Q: What does PBEsol ΔSCF on r2SCAN+rVV10 geometries give for a surface Si atom (bonded to 3 Si, and to C of the adsorbate; 2.0 Å below the adsorbate-free surface's top heavy atom) beside reacted AlMe3 (split into C2H6AlCl (with Cl from the slab, with no bond to the surface) and CH3 (on Si)) on chlorine-passivated Si(111) surface with one Cl per outermost Si atom (0.87 nm⁻² coverage) (remark: its lab check passed, but had no case like this; other products may be lower)?
A: The silicon 2p3/2 ionisation energy referred to the adsorbate-free surface's vacuum level after calibration against a single measured line is 105.22 eV and the ΔEB(Si 2p3/2) relative to the substrate line is 0.09 eV.